Calculated properties

When Ru<sub>3</sub>GaAl<sub>2</sub> [Cmmm] is calculated with r²SCAN, the heat of formation is -0.59 eV atom⁻¹.

We ran r²SCAN on a (100)-oriented surface of SSeTeZn$_3$ [Imm2] (6.1 Å slab) and found that its surface energy σ is 0.41 J m⁻².

We ran HISS on Sc<sub>3</sub>AgIn<sub>2</sub> (110) [P4/mmm] (film 7.1 angstroms in thickness) and found that its work function Φ is 3.93 eV.

We ran optB86b-vdW on MgMnGe (100) [P4/nmm] (film 9.6 angstroms in thickness) and found that its work function Φ is 4.40 eV.

When MgIrCoAl (110) [F-43m] (film 16.8 angstroms in thickness) is calculated with HSE06, the magnetic moment is 0.34 Bohr magnetons per atom.

We ran r2SCAN+SOC on RuCu<sub>2</sub>Al<sub>6</sub> (11-20) [P-3m1] (film 8.1 angstroms in thickness) and found that its N(E) within ~0.2 eV of E<sub>F</sub> is 0.439 states/eV per atom.

When TaNiTe<sub>2</sub> [Pmna] is calculated with HSE06+D3(BJ), the N(E) within ~0.4 eV of E<sub>F</sub> is 0.327 states/eV per atom.

We ran N12-SX on Zn4AuP7 [P1] (far pair) and found that its calculated largest eigenvalue gap in the neighborhood of the Fermi level is 0.615 eV and its calculated E<sub>LUMO</sub> − E<sub>HOMO</sub> is 0.615 eV.

We ran HSE06 on La<sub>6</sub>In<sub>2</sub>N [Fm-3m] and found that its N(E) within ~0.2 eV of E<sub>F</sub> is 0.477 states/eV per atom.

We ran HSE12s on an In-for-Al substitution (In<sub>Al</sub>) in Sc<sub>2</sub>Pd<sub>3</sub>Al [P-3m1] (substitution level 1/8) and found that its N(E) within ~0.4 eV of E<sub>F</sub> is 0.437 states/eV per atom.

When a neutral vacant W site (Va<sub>W</sub>) in ordered W<sub>0.125</sub>Mo<sub>0.875</sub> [P4/mmm] (supercell of 32 atoms) is calculated with r2SCAN+SOC (remark: doubtful), the N(E) within ~0.4 eV of E<sub>F</sub> is 0.567 states/eV per atom.

We ran HISS+SOC on the (100) surface of ScTaCo2Bi2 [Pmn21] (4.3 Å film) and found that its calculated minimum vertical band gap is 0.821 eV.

When Mn<sub>2</sub>Ga<sub>2</sub>Ge (10-10) [P-3m1] (film 10.6 angstroms in thickness) is calculated with PET-OMat-S (machine-learned potential), the surface energy σ is 1.33 J m⁻².

When Cd substituting for Ag (site 6 of 6) in Ag11CuSn3Sb [Pmm2] (1 in 22) is calculated with r²SCAN, the lattice parameter a is 4.796 Å, the unit cell dimension b is 11.97 Å, the lattice parameter c is 5.221 Å, the mean distance between the dopant and its 12 nearest neighbours is 3.037 Å and the change in average atomic volume is 0.793 %.

We ran r²SCAN on the (110) surface of YbGa [Pm-3m] (5.0 Å film) (remark: doubtful: two programs disagree under PBEsol) and found that its surface energy σ is 0.88 J m⁻².

When a Bi-for-Mo substitution (Bi<sub>Mo</sub>) in SrMoF<sub>6</sub> [R-3] (substitution level 1/4) is calculated with PBEsol, the N(E) within ~0.4 eV of E<sub>F</sub> is 0.385 states/eV per atom, the spin polarisation of the electronic states near the Fermi level is 99.44 %, the total spin moment per cell is 5 Bohr magnetons and the highest spin moment of any atom is 1.005 Bohr magnetons.